Task: estimate the hybrid DFT (HSE06) result for a chlorine dopant on an oxygen site complexed with a zinc dopant on an aluminum site in corundum (Al$_{2}$O$_{3}$) (lowest-energy configuration for each charge state) (remark: the supercell may bias an open shell's anisotropy; not checked against measurements).
Answer: change in formation energy per unit tensile biaxial strain in the (001) plane for charge state +1 with the Fermi level at the valence band maximum -370 meV/%, strain sensitivity of the defect formation energy under [100] uniaxial tensile stress, signed minimum over orientations (q = +1, Fermi level at VBM) -142 meV/% and maximum strain derivative of the defect formation energy over orientations, uniaxial tension along [100], charge state +1, Fermi level at the VBM -116 meV/%